formula	space group	case	method	remark	¹⁷O A<sub>iso</sub> [MHz]	¹⁷O anisotropic HFCC A<sub>aniso</sub> (A∥ = A<sub>iso</sub> + 2A_aniso) [MHz]	¹⁷O nuclear quadrupole coupling e²Qq/h [MHz]	∫(ρ↑ − ρ↓) dV over the atom's Voronoi cell [electrons]
monoclinic HfO2	P21/c	Hg on Hf's site, charge -1, spin 1/2, about C1 symmetry, nucleus: O with 3 Hf at 2.13 to 2.20 Å and 1 Hg at 2.36 Å, 2.66 Å from the atom with the most spin	DD-PBE0 on HSE06 geometries	-	-18.7	-14.8	-2.01	0.087
ordered Hf<sub>0.5</sub>Zr<sub>0.5</sub>O<sub>2</sub>	Pc	W<sub>Hf</sub>-V<sub>Hf</sub>, polar orthorhombic phase, Hf and Zr in alternate (001) planes, charge -1, spin 1/2, about C1 symmetry, nucleus: O with 2 Zr at 2.15 to 2.28 Å, 2 Hf at 2.17 to 2.25 Å and 1 O at 2.23 Å, 2.23 Å from the atom with the most spin	DD-PBE0 on HSE06 geometries	this charge is never the stable one	-45.0	-26.8	-2.05	0.157